DFT results

NiCoHfSi2 (space group I-4m2, No. 119) was studied in PET-OMat-S (machine-learned potential), where its incompressibility equals 179 GPa. ZnMn (space group Pm-3m, No. 221) was studied in GGA-PBEsol, where its incompressibility equals 134 GPa. Li5NaAs2 (space group P3m1, No. 156) was studied in DFT-LDA, where its incompressibility equals 37 GPa. Within MACE-MPA-0 (machine-learned potential), NbBiLi2O6 (space group R3, No. 146) is found to have an incompressibility of 75 GPa.